InAlB2N4 (P3m1) | DFT-r2SCAN | average electron effective mass: 0.52 m₀
WMoN2 (P3m1) | DFT-r2SCAN | a: 2.848 angstrom | unit cell dimension c: 23.02 angstrom | ρ: 12.64 g/cm3 | ⟨dNN⟩: 2.159 angstrom | min. N–1NN distance: 2.125 angstrom | d_max from N to its first coordination shell: 2.259 angstrom